First-principles data

## the gas-phase dissociative electron attachment e⁻ + GaH2(OtBu) → GaH2⁻ + OtBu
CCSD(T)//ωB97X-D3(BJ) results
remark: not checked against measurements
thermodynamic threshold (T = 0 K): 3.04 eV

## gas-phase dissociative electron attachment e⁻ + IrCp(C2H4)(CO) → Ir(C2H4)(CO) + Cp⁻
r2SCAN-D4//ωB97X-D3(BJ) results
remark: not checked against measurements
thermodynamic threshold (T = 0 K): 2.37 eV

## electron-induced heterolytic cleavage BCl3 → BCl2⁺ + Cl⁻ in the gas phase
PBE0-D3(BJ)//ωB97X-D3(BJ) results
remark: not checked against measurements
thermodynamic threshold (T = 0 K): 8.94 eV

## gas-phase dissociative ionization e⁻ + IrCp(CO)(CNMe) → IrCp(CO) + CNMe⁺ + 2 e⁻, CNMe: methyl isocyanide
PBE0-D3(BJ)//ωB97X-D3(BJ) results
remark: not checked against measurements; a ground state's spin is unsure
thermodynamic threshold (T = 0 K): 14.30 eV

## gas-phase ion-pair formation e⁻ + InMe2(iBu) → InMe(iBu)⁺ + CH3⁻ + e⁻
ωB97M-V//ωB97X-D3(BJ) results
remark: not checked against measurements
thermodynamic threshold (T = 0 K): 8.25 eV

## electron-induced heterolytic cleavage MgClI → MgI⁺ + Cl⁻ in the gas phase
r2SCAN-D4//ωB97X-D3(BJ) results
remark: not checked against measurements
thermodynamic threshold (T = 0 K): 8.61 eV

## electron-induced loss of a singly charged chlorine cation from gas-phase MoCl4 leaving neutral MoCl3 and 2 free electrons
ωB97M-V//ωB97X-D3(BJ) results
remark: not checked against measurements
thermodynamic threshold (T = 0 K): 16.29 eV

## the gas-phase ion-pair formation e⁻ + AlCl3(NH3) → AlCl2(NH3)⁺ + Cl⁻ + e⁻
ωB97M-V//ωB97X-D3(BJ) results
remark: not checked against measurements
thermodynamic threshold (T = 0 K): 7.86 eV

## the gas-phase dissociative electron attachment e⁻ + TaMeCl → TaMe⁻ + Cl
r2SCAN-D4//ωB97X-D3(BJ) results
remark: not checked against measurements; a ground state's spin is unsure
thermodynamic threshold (T = 0 K): 4.39 eV

## the gas-phase dissociative electron attachment e⁻ + SiMe2Et → SiMe2 + C2H5⁻
r2SCAN-D4//ωB97X-D3(BJ) results
remark: not checked against measurements
thermodynamic threshold (T = 0 K): 3.03 eV

## reaction HfHF(g) + e⁻ → HfH⁺(g) + F(g) + 2e⁻
CCSD(T)//ωB97X-D3(BJ) results
remark: not checked against measurements
thermodynamic threshold (T = 0 K): 13.63 eV

## the gas-phase dissociative ionization e⁻ + WSF4 → WF4 + S⁺ + 2 e⁻
B2GP-PLYP-D3(BJ)//ωB97X-D3(BJ) results
remark: not checked against measurements
thermodynamic threshold (T = 0 K): 15.39 eV